First-principles data

trigonal Sn2As2Te5 (No. 164) | r2SCAN+rVV10 | shear modulus of elasticity 27 GPa | Young's modulus E 66 GPa